First-principles data

β-ZnP2 (space group P21/c), Pb substituting for Zn (site 1 of 2), 1 in 16; HSE06 hybrid DFT; calculated electronic gap between occupied and empty levels: 0.769 eV
ScNiSn (space group Pnma), (100) surface, 13.2 Å film; r2SCAN meta-GGA; WF: 4.36 eV
Ti2Nb3Ru5 (space group C2/m); GGA-PBEsol; compression modulus: 247 GPa
tetragonal CaLa4Te5 (space group I4/m, no. 87), substitutional I on the Te site (next to 1 Ca and 5 La), 1 in every 15 substituted; GGA-PBEsol; substitution energy: 0.75 eV
Heusler NbNi2Sn; GAM (remark: doubtful: it includes the strain energy of another functional's geometry); ΔHf: -0.32 eV/atom
monoclinic CoCu3Al2 (space group C2/m, no. 12); PET-OMat-S (machine-learned potential); volume: 12.8 Å³/atom
tetragonal Zr4PtSi (space group P4/mcc, no. 124); GGA-PBEsol; calculated bandgap: 0.00 eV
Cs2ThI4Br2 (space group I4/mmm); PET-OMat-S (machine-learned potential); ΔHf: -1.72 eV/atom
tetragonal ZnSnSb2 (space group I-42d, no. 122), substitutional Pd on the Zn site, 1 in every 10 substituted; r2SCAN meta-GGA (remark: doubtful); substitution energy: 0.38 eV
monoclinic MgCd2ZnSe4 (space group Pm, no. 6), neutral Zn antisite on the Mg site, vs. pure elements, 32 atoms/cell; HSE06 hybrid DFT (remark: doubtful: it includes the strain energy of another functional's geometry); E_form: 1.16 eV
cubic NbGaF6 (space group Fm-3m, no. 225), (001) surface plane, 13.4 Å thin film; HSE06 hybrid DFT; E_vac − E_VBM: 7.91 eV
TiSi3O8 (space group P3), neutral Si interstitial, 36-atom cell; HSE06 hybrid DFT; maximum atomic displacement in the host lattice: 0.559 Å